Computed values

With r2SCAN meta-GGA, we obtain for AlAuCaO4 (space group P2_1/c, monoclinic) a mass density of 6.40 g/cc and an atomization energy per atom of 5.15 eV atom⁻¹.

With r2SCAN+rVV10, we obtain for In3Ge3Te5 (space group P1) a mass density of 5.58 g/cc, an atomization energy per atom of 3.16 eV atom⁻¹ and an electronic DOS g(EF) of 0.038 per eV per atom.

With r2SCAN meta-GGA, we obtain for SnCo (space group P4/nmm, tetragonal) a mass density of 7.89 g/cc, an atomization energy per atom of 3.67 eV atom⁻¹ and an electronic DOS g(EF) of 0.524 per eV per atom.

Calculations on IrOsTi3 (space group I4mm, tetragonal) with DFT (PBEsol) yield a mass density of 11.90 g/cc, a ΔE vs. competing phases of 17 meV/atom and an electronic DOS g(EF) of 0.37 per eV per atom.

With r2SCAN+rVV10, we obtain for Ni2CoZrP (space group Cmce, orthorhombic) a mass density of 7.89 g/cc, a ΔE vs. competing phases of 58 meV/atom, an atomization energy per atom of 5.59 eV atom⁻¹ and an electronic DOS g(EF) of 0.62 per eV per atom.

Calculations on Ta2ON2 (space group P-4m2, tetragonal) with r2SCAN meta-GGA yield a mass density of 13.27 g/cc, a ΔE vs. competing phases of 117 meV/atom, an atomization energy per atom of 7.40 eV atom⁻¹ and an electronic DOS g(EF) of 0.16 per eV per atom.

Calculations on Sc2SbAs (space group P6_3/mmc, hexagonal) with r2SCAN meta-GGA yield a mass density of 5.17 g/cc, a ΔE vs. competing phases of 9 meV/atom, an atomization energy per atom of 4.72 eV atom⁻¹ and an electronic DOS g(EF) of 0.18 per eV per atom.

Calculations on BeB2O4 (space group Cc, monoclinic) with r2SCAN meta-GGA yield a mass density of 3.17 g/cc, a ΔE vs. competing phases of 28 meV/atom and an atomization energy per atom of 6.61 eV atom⁻¹.

With r2SCAN meta-GGA, we obtain for HfYGe2N5 (space group P-42m, tetragonal) a mass density of 7.04 g/cc, a ΔE vs. competing phases of 194 meV/atom, an atomization energy per atom of 5.51 eV atom⁻¹ and an electronic DOS g(EF) of 0.08 per eV per atom.

Calculations on TlK3At4 (space group P6_3/mmc, hexagonal) with r2SCAN+rVV10 yield a mass density of 4.21 g/cc and a ΔE vs. competing phases of 107 meV/atom.

With r2SCAN+U, we obtain for BaNiTiO4 (space group Fmm2) a mass density of 5.99 g/cc and a ΔE vs. competing phases of 33 meV/atom.

With r2SCAN+U, we obtain for rutile NiF2 (space group P42/mnm) a mass density of 4.81 g/cc and a ΔE vs. competing phases of -665 meV/atom. Measurements on it find a density of 4.72 g/cm³ (pycnometry in benzene).

With r2SCAN meta-GGA, we obtain for WIr3Si4 (space group C2/m) a mass density of 12.75 g/cc, a ΔE vs. competing phases of 40 meV/atom, an atomization energy per atom of 6.58 eV atom⁻¹ and an electronic DOS g(EF) of 0.33 per eV per atom.

Calculations on HfNi3O5 (space group Cm, monoclinic) with r2SCAN+U yield a mass density of 7.58 g/cc and a ΔE vs. competing phases of 121 meV/atom.

Calculations on CrGe3 (space group P6/mmm) with r2SCAN meta-GGA yield a mass density of 5.73 g/cc, a ΔE vs. competing phases of 148 meV/atom, an atomization energy per atom of 3.64 eV atom⁻¹ and an electronic DOS g(EF) of 0.17 per eV per atom.

Calculations on Ta5LaN4 (space group C2/m, monoclinic) with r2SCAN meta-GGA yield a mass density of 13.20 g/cc, a ΔE vs. competing phases of 65 meV/atom, an atomization energy per atom of 7.45 eV atom⁻¹ and an electronic DOS g(EF) of 0.29 per eV per atom.

With r2SCAN+rVV10, we obtain for Y2SbO5 (space group P2_1/c, monoclinic) a mass density of 5.78 g/cc, a ΔE vs. competing phases of 111 meV/atom and an atomization energy per atom of 6.25 eV atom⁻¹.

Calculations on Ir3Ni2Pa (space group P6/mmm, hexagonal) with r2SCAN meta-GGA yield a mass density of 16.49 g/cc, an atomization energy per atom of 6.67 eV atom⁻¹ and an electronic DOS g(EF) of 0.691 per eV per atom.

With r2SCAN+U+rVV10, we obtain for CrAuF7 (space group P2_1, monoclinic) a mass density of 5.18 g/cc and a ΔE vs. competing phases of 40 meV/atom.

With r2SCAN meta-GGA, we obtain for V3NaS6 (space group P-1, triclinic) (no spin) a mass density of 3.11 g/cc, an atomization energy per atom of 4.39 eV atom⁻¹ and an electronic DOS g(EF) of 0.766 per eV per atom.

With r2SCAN meta-GGA, we obtain for HfB4C2 (space group I4/mmm, tetragonal) a mass density of 7.50 g/cc, a ΔE vs. competing phases of 681 meV/atom, an atomization energy per atom of 6.44 eV atom⁻¹ and an electronic DOS g(EF) of 0.24 per eV per atom.

With r2SCAN meta-GGA, we obtain for IrMg3O6 (space group R3, rhombohedral) a mass density of 5.74 g/cc and an atomization energy per atom of 5.00 eV atom⁻¹.

Calculations on Fe3Nb5 (space group Im-3m, cubic) with DFT (PBEsol) yield a mass density of 8.90 g/cc, a ΔE vs. competing phases of 94 meV/atom and an electronic DOS g(EF) of 0.76 per eV per atom.

Calculations on SrHg (space group Pm-3m) with r2SCAN meta-GGA yield a mass density of 7.67 g/cc, a ΔE vs. competing phases of -54 meV/atom, an atomization energy per atom of 1.71 eV atom⁻¹ and an electronic DOS g(EF) of 0.62 per eV per atom.

With r2SCAN meta-GGA, we obtain for MgLiH3 (space group R3c, rhombohedral) a mass density of 1.22 g/cc, a ΔE vs. competing phases of 9 meV/atom and an atomization energy per atom of 2.40 eV atom⁻¹.

Calculations on CrGa3Te6 (space group Cm, monoclinic) with r2SCAN+rVV10 yield a mass density of 5.51 g/cc, a ΔE vs. competing phases of 43 meV/atom and an atomization energy per atom of 3.14 eV atom⁻¹.

With r2SCAN+rVV10, we obtain for WSnHfSe6 (space group P2, monoclinic) a mass density of 6.61 g/cc, a ΔE vs. competing phases of 63 meV/atom, an atomization energy per atom of 4.67 eV atom⁻¹ and an electronic DOS g(EF) of 0.07 per eV per atom.

With r2SCAN meta-GGA, we obtain for SrSb2Te4 (space group I4/mmm, tetragonal) a mass density of 5.77 g/cc, a ΔE vs. competing phases of 131 meV/atom, an atomization energy per atom of 2.82 eV atom⁻¹ and an electronic DOS g(EF) of 0.31 per eV per atom.

Calculations on WAsO4 (space group P1) with r2SCAN+rVV10 yield a mass density of 5.86 g/cc, a ΔE vs. competing phases of 40 meV/atom and an atomization energy per atom of 5.68 eV atom⁻¹.

With r2SCAN meta-GGA, we obtain for BeMoB (space group P6_3/mmc, hexagonal) a mass density of 6.92 g/cc, a ΔE vs. competing phases of -18 meV/atom, an atomization energy per atom of 5.62 eV atom⁻¹ and an electronic DOS g(EF) of 0.29 per eV per atom.

Calculations on 2H-tungsten disulfide (space group P6_3/mmc, hexagonal) with r2SCAN+rVV10 yield a mass density of 7.58 g/cc, a ΔE vs. competing phases of -916 meV/atom and an atomization energy per atom of 5.77 eV atom⁻¹. Experimentally, it has a density of 7.5 g/cm³ (tungstenite, hexagonal, 283 K) and a cohesive energy of 5.71 eV per atom (heats of formation).

With r2SCAN meta-GGA, we obtain for Sr2RhO5 (space group Pnma) a mass density of 5.58 g/cc, a ΔE vs. competing phases of 8 meV/atom and an atomization energy per atom of 4.84 eV atom⁻¹.